First-principles data

## (2×2) phase of fcc-site O on Ir(111) at 1/4 ML coverage, surface Ir atom (bonded to 9 Ir, and to Si of the adsorbate; 1.2 Å below the adsorbate-free surface's top heavy atom) beside reacted SiH3(NEt2) (split into C4H11NSi (on Ir and O), OH (with O from the slab, with no bond to the surface) and H (on Ir)), surface coverage 0.98 nm⁻²
PBEsol ΔSCF on r2SCAN+rVV10 geometries results
remark: its lab check passed, but had no case like this; other products may be lower
core-level Ir 4f7/2 binding energy (from the Fermi level, calibrated to one measured line): 60.56 eV
core-level Ir 4f7/2 binding-energy shift (relative to the substrate's own line): -0.25 eV